Calculated properties

With r²SCAN+rVV10, we obtain for SiSb4Se7 (space group P-3m1) (same cell size and shape as SiBi4Se7) an elastic stiffness coefficient c33 of 18.85 GPa, an elastic stiffness coefficient c44 of 12.35 GPa and a Poisson's ratio (Voigt–Reuss–Hill average) of 0.183.

With DFT-r2SCAN, we obtain for Zr4CuIn3 (space group P4/mmm) (on the lattice of Zr4AuIn3) an elastic stiffness coefficient c33 of 139.7 GPa, an elastic stiffness coefficient c44 of 55.61 GPa, a Poisson's ratio (Voigt–Reuss–Hill average) of 0.285, an isotropic aggregate VP of 4.512 km/s, a polycrystalline transverse sound velocity of 2.474 km/s and a Debye temperature from elastic constants of 296.2 K.

With DFT-HSE06, we obtain for Al3B3Sb4As2 (space group P3m1) an elastic stiffness coefficient c33 of 193.8 GPa, an elastic stiffness coefficient c44 of 41.33 GPa, a Poisson's ratio (Voigt–Reuss–Hill average) of 0.240, a hardness (Vickers, empirical estimate) of 7.351 GPa, an isotropic aggregate VP of 5.446 km/s and a polycrystalline transverse sound velocity of 3.183 km/s.

Calculations on Rb2O (space group R-3m) with DFT-PBEsol yield an elastic stiffness coefficient c33 of 1.38 GPa and an elastic stiffness coefficient c44 of 0.45 GPa.

With DFT-HSE06, we obtain for NiHfC2 (space group P4/nmm) an elastic stiffness coefficient c33 of 562.6 GPa, an elastic stiffness coefficient c44 of 70.75 GPa, a Poisson's ratio (Voigt–Reuss–Hill average) of 0.296, an isotropic aggregate VP of 6.128 km/s, a polycrystalline transverse sound velocity of 3.298 km/s and a Debye temperature from elastic constants of 509.0 K.

Calculations on SnKRbCl6 (space group I-4) with DFT-HSE06 yield an elastic stiffness coefficient c33 of 14.14 GPa, an elastic stiffness coefficient c44 of 1.31 GPa, a Poisson's ratio (Voigt–Reuss–Hill average) of 0.369, an isotropic aggregate VP of 2.160 km/s, a polycrystalline transverse sound velocity of 0.986 km/s and a Debye temperature from elastic constants of 106.1 K.

Calculations on CsMg4SbBi2 (space group P4/mmm) with DFT-HSE06 yield an elastic stiffness coefficient c33 of 28.68 GPa, an elastic stiffness coefficient c44 of 9.64 GPa, a Poisson's ratio (Voigt–Reuss–Hill average) of 0.228, an isotropic aggregate VP of 2.882 km/s, a polycrystalline transverse sound velocity of 1.711 km/s and a Debye temperature from elastic constants of 175.5 K.

Calculations on Sc2InTe (space group P63/mmc) with DFT-PBEsol yield an elastic stiffness coefficient c33 of 101.8 GPa, an elastic stiffness coefficient c44 of 56.20 GPa, a Poisson's ratio (Voigt–Reuss–Hill average) of 0.296, an isotropic aggregate VP of 4.346 km/s, a polycrystalline transverse sound velocity of 2.338 km/s and a Debye temperature from elastic constants of 267.5 K.

Calculations on SbGaN2 (space group P-3m1) (on the lattice of AlGaN2) with DFT-r2SCAN yield an elastic stiffness coefficient c33 of 745.5 GPa, an elastic stiffness coefficient c44 of 149.4 GPa, a Poisson's ratio (Voigt–Reuss–Hill average) of 0.390, an isotropic aggregate VP of 8.792 km/s, a polycrystalline transverse sound velocity of 3.733 km/s and a Debye temperature from elastic constants of 608.0 K.

With DFT-r2SCAN, we obtain for chalcopyrite cadmium silicon diarsenide an elastic stiffness coefficient c33 of 88.63 GPa, an elastic stiffness coefficient c44 of 47.57 GPa, a Poisson's ratio (Voigt–Reuss–Hill average) of 0.283, an isotropic aggregate VP of 4.771 km/s, a polycrystalline transverse sound velocity of 2.626 km/s and a Debye temperature from elastic constants of 302.3 K.

With DFT-r2SCAN, we obtain for CuTi6P2 (space group P-62m) an elastic stiffness coefficient c33 of 225.5 GPa, an elastic stiffness coefficient c44 of 104.6 GPa, a Poisson's ratio (Voigt–Reuss–Hill average) of 0.249, an isotropic aggregate VP of 7.409 km/s, a polycrystalline transverse sound velocity of 4.285 km/s and a Debye temperature from elastic constants of 574.8 K.

Calculations on CaAl2Te4 (space group P-42m) with DFT-HSE06 yield an elastic stiffness coefficient c33 of 39.35 GPa, an elastic stiffness coefficient c44 of 1.65 GPa and a Poisson's ratio (Voigt–Reuss–Hill average) of 0.400.

Calculations on C6H18B3Cl6N3Pb3 (space group R3c) with HSE06+D3(BJ) yield an elastic stiffness coefficient c33 of 15.56 GPa, an elastic stiffness coefficient c44 of 4.59 GPa and a Poisson's ratio (Voigt–Reuss–Hill average) of 0.275.

Calculations on MnCaCl6 (space group R-3) with DFT-PBEsol yield an elastic stiffness coefficient c33 of 49.22 GPa, an elastic stiffness coefficient c44 of 19.84 GPa, a largest on-site spin moment of 2.785 Bohr magnetons, a Poisson's ratio (Voigt–Reuss–Hill average) of 0.278, an isotropic aggregate VP of 3.949 km/s and a polycrystalline transverse sound velocity of 2.191 km/s.

With DFT (LDA), we obtain for CuSc3O (space group P4/mbm) an elastic stiffness coefficient c33 of 224.1 GPa, an elastic stiffness coefficient c44 of 65.92 GPa, a Poisson's ratio (Voigt–Reuss–Hill average) of 0.262, an isotropic aggregate VP of 6.771 km/s, a polycrystalline transverse sound velocity of 3.843 km/s and a Debye temperature from elastic constants of 515.1 K.

With BLYP+D3, we obtain for GeGaBiSe (space group P3m1) (remark: doubtful: it relaxed to a cell whose proportions differ from the given one's by over 8%) an elastic stiffness coefficient c33 of 36.48 GPa, an elastic stiffness coefficient c44 of 14.02 GPa and a Poisson's ratio (Voigt–Reuss–Hill average) of 0.280.